Calculated properties

Calculations on monoclinic As3BiSe2Y6 (space group C2/m) with r2SCAN+rVV10 yield a NN Y–As separation of 2.83 Å, a NN Y–Se separation of 2.94 Å and a NN Y–Bi separation of 3.04 Å.
With r²SCAN, we obtain for tetragonal Ge4Ir3PtSr2 (space group P-4m2) a NN Ir–Ge separation of 2.50 Å, a NN Pt–Ge separation of 2.54 Å and a NN Sr–Ir separation of 3.27 Å.
Calculations on tetragonal C16H8O10V2 (space group I4122) with r2SCAN+rVV10 yield a NN H–O separation of 0.96 Å, a NN H–C separation of 1.08 Å, a NN C–O separation of 1.26 Å, a nearest-neighbour C–C distance of 1.39 Å and a NN V–O separation of 1.98 Å.
With r2SCAN+rVV10, we obtain for monoclinic C17H16ClCuN3O2 (space group P21) a NN Cu–Cl separation of 2.24 Å.
Calculations on La2ScHfP4 (space group P2/m) with r²SCAN yield a NN Hf–P separation of 2.68 Å, a NN Sc–P separation of 2.72 Å and a NN La–P separation of 2.94 Å.
With r²SCAN, we obtain for monoclinic PtRh2Ru (space group C2/m) a nearest-neighbour Rh–Rh distance of 2.65 Å, a NN Ru–Rh separation of 2.68 Å and a nearest-neighbour Pt–Pt distance of 2.70 Å.
With r²SCAN, we obtain for orthorhombic La2Nb3O8S2 (space group Pnnm) a NN Nb–O separation of 1.82 Å, a NN Nb–S separation of 2.45 Å and a NN La–O separation of 2.48 Å.
With r²SCAN, we obtain for orthorhombic In6PdRh5 (space group Cmmm) a NN Rh–In separation of 2.76 Å and a NN Pd–In separation of 2.79 Å.